DFT-r2SCAN gives the (221) surface of tetragonal Ca3Hg2 (P4/mbm) a surface energy per unit area of 0.7 J m-2.
r²SCAN+rVV10 gives a HfSe2/HfS3 heterobilayer an interlayer binding energy of 15.3 meV/Å^2, an interlayer separation of 3.41 Å and an interface dipole potential step of 0.0662 eV.
HSE06 with r²SCAN's spin-orbit shift gives PtS2 on PdS2 a calculated band gap Eg of PdS2 of 2.21 eV and a calculated band gap Eg of PtS2 of 2.62 eV.
r²SCAN+rVV10 predicts that Gd2BiO2(001) on top of Cu(100), coincidence cell 2 has an interfacial work of separation of 2.44 J m-2, a shortest interatomic distance across the interface of 2.92 Å and a Φ(Gd2BiO2) − Φ(Cu) of -0.790 eV.
r²SCAN+rVV10 gives NdS(100) on top of Sr2TiO4(001) (remark: this method failed a lab check: work of separation) an interfacial work of separation of 1.57 J m-2.
r²SCAN+rVV10 predicts that Pm-3m PrHg(100) on Pbam PbZrO3(001) has a shortest interatomic distance across the interface of 2.36 Å and an interfacial dipole energy of 0.265 eV.
r²SCAN+rVV10 predicts that P-3m1 CaMg2Bi2(0001) on Fm-3m Rb2PtCl6(111) has an interfacial work of separation of 0.728 J m-2, a shortest interatomic distance across the interface of 2.34 Å and an interfacial dipole energy of -1.85 eV.
r²SCAN+rVV10 gives Ti2AlN(0001) on top of Ti5Si3(10-10) an interfacial work of separation of 4.60 J m-2, a shortest interatomic distance across the interface of 2.52 Å and a Φ(Ti2AlN) − Φ(Ti5Si3) of 0.204 eV.
r²SCAN+rVV10 with HSE06 band edges gives an Au(100) contact on FeAs2(101), coincidence cell 2 (remark: this method failed a lab check: a barrier's change between two metals on one substrate) a Schottky barrier to the conduction band of 0.868 eV and a Schottky barrier to the valence band of 0.456 eV.
DFT-r2SCAN predicts that amorphous SiO2/HfO2 with a mixed-oxide dipole layer (75% Y, 25% Sn) (remark: a learned potential made the glass) has a threshold voltage shift of -0.248 V, an additional thickness of 2.62 Å and a formation energy per cation from the crystalline oxide of 0.153 eV.
r²SCAN+rVV10 with HSE06 band edges gives a KErS2(10-14)/BaSnO3(100) heterostructure (remark: 4f levels left out) a VBO (KErS2 − BaSnO3) of 2.04 eV and a CBO (KErS2 − BaSnO3) of 2.65 eV.
r²SCAN+rVV10 gives P63/mmc MoTe2(0001) on P63mc GaN(10-10) an interfacial work of separation of 0.478 J m-2, a shortest interatomic distance across the interface of 3.33 Å and an interfacial dipole energy of -0.319 eV.
r²SCAN+rVV10 predicts that the Ag(110)–1L-HfSe2 interface has an unrelaxed work of separation W_sep of 0.792 J m-2, an interface distance d of 2.42 Å, a work function Φ of the contact of 4.17 eV and a shift of the vacuum level caused by the 2D overlayer of 0.675 eV.
r²SCAN+rVV10 with HSE06 band edges gives a NiSb2(010) contact on MgAl2Se4(0001) (remark: this method failed a lab check: a barrier's change between two metals on one substrate) a Schottky barrier to the conduction band of 1.05 eV and a Schottky barrier to the valence band of 0.910 eV.
r²SCAN+rVV10 predicts that LaCu2(10-11) on top of Ba3V2O8(01-12) (remark: this method failed a lab check: work of separation) has an interfacial work of separation of 0.945 J m-2.
r²SCAN+rVV10 predicts that cubic NbN(100) on top of CrSi2(10-10) has a shortest interatomic distance across the interface of 2.03 Å.